r²SCAN+SOC predicts that tetragonal Ba2Cu4Sn3Bi (space group P-4m2, #115) (+2% biaxial strain in the (100) plane) (remark: doubtful) has a mean density of states in a window of roughly ±0.2 eV centred on E_F of 0.507 states/eV per atom.

DFT (PBEsol) predicts that hexagonal Y2TiPd6 (space group P6/mmm, #191) (remark: without LO-TO splitting) has a highest optical phonon frequency at Γ of 244 cm^-1.

vdW-DF-C09 predicts that C9H8BrNS (space group P-1) has a theoretical direct band gap of 1.961 eV.

hybrid DFT (HSE06) gives trigonal TaHf7N4 (space group P3m1, #156) (-1.6% biaxial strain in the (0001) plane) an atomic volume of 14.8 Å3/atom.

SevenNet-0 (machine-learned potential) gives Pt9LiAg2 (space group P-3m1) (+0.8% biaxial strain in the (0001) plane) an E(ε) − E(0) of 1.405 meV atom⁻¹ and a half-trace of the in-plane stress tensor (compression negative) of 1.749 GPa.

DFT (PBEsol) gives rhombohedral Sr2CuO2I (space group R-3m, #166) (-2.4% biaxial strain in the (0001) plane, other dimensions held) a theoretical direct band gap of 2.477 eV.

DFT (r2SCAN) predicts that CrRh2Te4 (space group C2/m) (-2% biaxial strain in the (100) plane) has a magnetic moment per atom of 0.53 μB per atom.

rVV10 gives HfNbMoS6 (space group R3) (remark: not the ground state) an atomic volume of 20.3 Å3/atom.

DFT (r2SCAN) predicts that Ag2HfSeO6 (space group R3) has an atomic volume of 13.0 Å3/atom.

DFT (r2SCAN) predicts that monoclinic CuGaOS (space group P21/c, #14) has a median optical transition energy of 5.409 eV.

hybrid DFT (HSE06) gives rhombohedral Cs4BeAs2 (space group R-3m, #166) a theoretical direct band gap of 1.762 eV.

DFT (PBEsol) gives cubic CdMnAu2 (space group Fm-3m, #225) a C12 of 125.3 GPa, a C44 of 60.12 GPa, a max. atomic spin moment m_s of 3.893 μ_B and a Poisson's ratio (Voigt–Reuss–Hill average) of 0.423.